Computed values

With PBEsol, we obtain for Tl2VCl5F (I4mm) (remark: doubtful: the cell and its end members may not have kept one structure) an energy of mixing from Tl2VF6 and Tl2VCl6 in the Fm-3m structure of -5.414 meV/atom.